YScO<sub>3</sub>(001)/Nb(110) junction; r2SCAN+rVV10 (remark: this method missed its lab check); bulk static ε<sub>r</sub> of the film material along the surface normal: 23.9; bulk electronic dielectric constant of the film material normal to the interface: 4.44
cubic C(100)/TiAl(110) junction, which rearranged; r2SCAN+rVV10 (remark: this method missed its lab check); bulk static ε<sub>r</sub> of the film material along the surface normal: 5.79; bulk electronic dielectric constant of the film material normal to the interface: 5.79
Ca(OH)<sub>2</sub>(0001)/Cu(100) junction; r2SCAN+rVV10 (remark: this method missed its lab check); bulk static ε<sub>r</sub> of the film material along the surface normal: 4.34; bulk electronic dielectric constant of the film material normal to the interface: 2.49
Y<sub>2</sub>SiO<sub>5</sub>(11-1)/Rh(111) junction; r2SCAN+rVV10 (remark: this method missed its lab check); bulk static ε<sub>r</sub> of the film material along the surface normal: 11.3; bulk electronic dielectric constant of the film material normal to the interface: 3.33